DFT results

According to transition-state theory on optB88-vdW//r2SCAN+rVV10, the reaction O-H* + SiH3Cl → O-SiH3* + HCl on amorphous HfO2 with 6.7×10¹⁴ OH/cm² (supercell area 1.19 nm², p_gas = 10 Pa) (remark: r2SCAN+rVV10 missed its lab check on sticking probabilities; a lower path may exist; one patch of a glass that a learned potential made; other bonds change too) has a log10 of the site-normalised net rate (s⁻¹) at 150 °C, parallel reactions not considered of -3.9, a log10 of the site-normalised net rate (s⁻¹) at 250 °C, parallel reactions not considered of -3.1, a log10 of the site-normalised net rate (s⁻¹) at 350 °C, parallel reactions not considered of -2.6 and a log10 of the site-normalised net rate (s⁻¹) at 450 °C, parallel reactions not considered of -2.2.